elementary step Co(CO)3(NO)* → Co(CO)3* + NO* on CoSi(100) (Co/Si termination) precovered with 3.4 CO per nm², slab area 1.17 × 10⁻¹⁴ cm² per cell
functional: harmonic transition-state theory on rev-vdW-DF2
remark: this method missed its lab check on clean surfaces' barriers; an adsorbed state may be short-lived; it may split as it lands; the barrier may be too high, as the path starts above the reactants' lowest state; may be too fast, as any rise to the separated fragments isn't counted
log10(kf/s⁻¹) at 200 °C: 7.5
log10(kf/s⁻¹) at 300 °C: 8.5
log10(kf/s⁻¹) at 400 °C: 9.1

elementary step CHCNH* → CHCN* + H* at the Co/Si-terminated (110) surface of CoSi2
functional: harmonic transition-state theory on rev-vdW-DF2
remark: this method missed its lab check on barriers
log10(kf/s⁻¹) at 200 °C: 5.3
log10(kf/s⁻¹) at 300 °C: 6.7
log10(kf/s⁻¹) at 400 °C: 7.7
log10 of the reverse rate coefficient in s⁻¹ per surface site at 300 °C, for unit coverages of the reacting species: 5.2